Computed values

Crystal & Space group & Case & Functional & Remark & Result \\
\hline
beta-gallium oxide & - & point defect C_O, charge +1, spin 1/2, on the O site with 3 Ga at a mean 1.87 Å, about Cs symmetry, nucleus: Ga with 5 O at 1.90 to 2.07 Å, 2.99 Å from the atom with the most spin & PBEsol on HSE06 geometries & this charge is never the stable one; the isotropic part lacks core polarization & isotropic hyperfine parameter a(⁶⁹Ga) 43.8 MHz; axial hyperfine coupling constant b of ⁶⁹Ga (with A∥ = a + 2b) 2.33 MHz \\
quartz-type germanium dioxide & - & point defect N_O, charge +1, spin 1, about C1 symmetry, nucleus: O with 2 Ge at 1.74 to 1.75 Å, 3.16 Å from the atom with the most spin & HSE06 hybrid DFT & a lower, rearranged state exists & ¹⁷O hyperfine coupling (A_xx + A_yy + A_zz)/3 -2.52 MHz; oxygen-17 anisotropic hyperfine constant b, defined by A∥ = a + 2b -1.07 MHz; ¹⁷O nuclear quadrupole coupling e²Qq/h -7.31 MHz; EFG asymmetry (V_xx − V_yy)/V_zz 0.68; spin-up minus spin-down electron count in the atom's Voronoi cell 0.010 electrons; PAW-sphere s spin population of the atom 0.001 electrons \\
a-Al2O3 with a surface OH coverage of 7.2 per nm² & - & inhibitor layer of phenol (bound by phenol + OH* → C6H5O* + H2O), 1.11 nm² cell, 0.9 molecules per nm² & r2SCAN+rVV10 & one patch of a glass that a learned potential made; the slab has a lower form & E_HOMO − E_vac of the slab -5.61 eV; E_CBM − E_vac of the slab -2.36 eV \\
tin-doped HfO2 in the polar Pca2_1 phase, Sn on 25% of cation sites & - & stress-free, one quasi-random Hf24Sn8O64 cell & r2SCAN+rVV10 & not checked against measurements & bulk modulus K (VRH) 125 GPa; modulus of rigidity (Hill average) 99 GPa \\
aminated monoclinic HfO2(001) with 3.8 nm⁻² of bridging NH2 and 3.8 nm⁻² of bridging OH & - & etch step *Hf + *NH2 + HF(g) + HF(g) → *Hf-F + HF(g) + NH3(g) (HF turning NH2 into NH3, with a second HF as the proton's relay), 1.06 nm² cell & RPBE//r2SCAN+rVV10 & not checked against measurements; the surface is metastable, as it has a lower form & net reaction energy including product desorption, relative to the separated reactants -0.81 eV; reaction energy ΔE = E(separated products) − E(separated reactants), best site found -1.26 eV \\
monoclinic HfO2(001) between TiN(111) electrodes & - & O atom (bonded to 3 Hf at 2.00 to 2.14 Å; 3.1 Å into the monoclinic HfO2(001) from the electrode's outer plane) in a stack & r2SCAN ΔSCF & atoms' shifts narrowly missed their lab check; one small model of the interface; the oxide's binding energies are probably too high & Fermi-level-referenced O 1s binding energy (calibrated with one measured line) 530.96 eV \\
amorphous SiO2 with 4.1 OH per nm² & - & reaction O-H* + MoOCl4 → O-MoOCl3* + HCl at a full inhibitor layer of bis(dimethylamino)dimethylsilane (bound by SiMe2(NMe2)2 + H* → SiC4H12N* + C2H7N; 2.1 per nm²), 1.45 nm² cell, gas at 10 Pa & transition-state theory on optB88-vdW//r2SCAN+rVV10 & not checked against measurements; one patch of a glass that a learned potential made; the slab has a lower form; with estimated vibrations & log10 of the reverse rate constant in s⁻¹ at 400 °C 10.7; log10 of the fraction of impinging molecules that react at 400 °C -7.3 \\
beta-silicon nitride & - & point defect As_N, on the N site with 3 Si neighbours at a mean 1.74 Å, net spin 0 μB at charge -2 and 1 μB at charge -3 & DD-r2SCAN & it has rearranged away from the named sites; one charge is never the lowest (negative U) & configuration coordinate displacement ΔQ for the -2/-3 transition 5.38 amu^½ Å; maximum ionic displacement between the -2 and -3 charge states 0.45 Å \\
Sc-doped monoclinic HfO2 (P21/c) with Sc on 6.25% of cation sites and charge-compensating vacancies on 1.56% of O sites & - & clamped to the polar phase's (111) plane at -3% biaxial strain, in its own lowest orientation, one quasi-random Hf30Sc2O63 cell & DFT (PBEsol) & not checked against measurements; the monoclinic phase is strongly distorted & theoretical bandgap (counting any defect levels) 3.84 eV \\
ZnO (space group P63mc) with 2.08% Si occupancy of the Zn sites (8.8×10²⁰ Si atoms per cm³) & - & periodic array of neutral dopants, at the undoped r2SCAN lattice, no spin-orbit coupling & r2SCAN meta-GGA & not checked against measurements & ε_F − ε_c for the undoped host with a jellium background at matched electron concentration 1.481 eV \\
wurtzite GaN with Lu on 16.7% of the cation sites & - & (0001) film at -3% biaxial strain, one quasi-random Ga40Lu8N48 cell & r2SCAN+rVV10 & - & average Bader charge per Ga atom 1.65 e; average Bader charge per Lu atom 1.93 e; average Bader charge per N atom -1.70 e \\
pristine W(110) & - & reaction MoCl5 → MoCl4* + Cl* at a full inhibitor layer of N,N-dimethylaniline (bound by PhNMe2 → C8H10N* + ½ H2; 2.0 per nm²), less one molecule per cell,, 1.48 nm² cell & r2SCAN+rVV10 & not checked against measurements & transition-state energy relative to the separated reactants -6.69 eV; activation energy from the adsorbed state 0.15 eV; change in transition-state energy on inhibition, inhibited minus uninhibited, most favourable site on each surface 0.07 eV; energy of the adsorbed products relative to the separated reactants -6.73 eV \\
interstitial F in a stack of monoclinic HfO2(010) between Pt(111) electrodes & - & 1.9 Å from the electrode's outer plane at interface 1, 9.4×10¹³ per cm² & HSE06 hybrid DFT & one site in one model; run without spin & number of electrons transferred from the defect to the electrode (Bader) -0.58; net atomic charge of F from Bader analysis -0.78 e \\
the gas-phase dissociation IrF3 → IrF2 + F & - & - & CCSD(T)//ωB97X-D3(BJ) & not checked against measurements & bond dissociation energy (BDE) at 0 K 3.07 eV \\
4H-silicon carbide & P63mc & point defect V_Si, on the quasi-cubic site of Si, net spin 3 μB at charge -1 and 2 μB at charge -2, in a metastable form at charge -1 & r2SCAN meta-GGA & such energies were too low in their lab check & vertical emission energy for radiative capture of an electron by the defect in charge state -1 0.33 eV; vertical photoionisation energy for electron release from charge state -2 0.89 eV; vertical emission energy for radiative capture of a hole by the defect in charge state -2 1.72 eV; vertical photoionization energy for hole emission from charge state -1 2.28 eV \\
Ag at the coincidence interface of Cu(111) with N-terminated WC-type TaN(0001) & - & one solute atom per 0.66 nm², matched at 4:3 surface cells, rotated by 30°, TaN strained by -0.6% and -0.6% & DFT (PBEsol) & the same calculation in r2SCAN missed its lab check; an idealized interface, with no sites tried inside the TaN; the fracture surfaces are metastable & ΔW_sep per solute atom (Rice-Wang), solute on the Cu fracture surface, negative for embrittlement -0.48 eV \\